At the RPBE//rev-vdW-DF2 level, the reaction Mo(CH2CHCH2)Cp(CO)2* → Mo(CH2CHCH)Cp(CO)2* + H* on Mo(110) precovered with 4.6 H per nm² (1.75 nm² cell) (remark: a bond is so stretched that an adsorbate may be little more than its pieces; an adsorbed state may be short-lived) shows an E_a from the adsorbed reactant of 0.63 eV.

According to RPBE//rev-vdW-DF2, the reaction CH3C(CH)O* → CH3CO* + CH* on Ru(0001) has an E_a from the adsorbed reactant of 0.60 eV.